Calculated properties

With transition-state theory on optB88-vdW//r2SCAN+rVV10, we obtain for the reaction [C5H9O2]* + Mo(CO)6 → [C5H9O2]Mo(CO)5* + CO at a full inhibitor layer of pivalic acid (bound by tBuCOOH + OH* → C5H9O2* + H2O; 2.8 per nm²) on a-SiO2 (4.1 OH/nm²) (1.45 nm² cell, gas at 10 Pa) (remark: not checked against measurements; one patch of a glass that a learned potential made; the slab has a lower form; with estimated vibrations) a log10(net TOF / s⁻¹) at 150 °C, without competing reactions of -7.9, a log10(net TOF / s⁻¹) at 250 °C, without competing reactions of -6.4 and a log10(net TOF / s⁻¹) at 350 °C, without competing reactions of -5.3.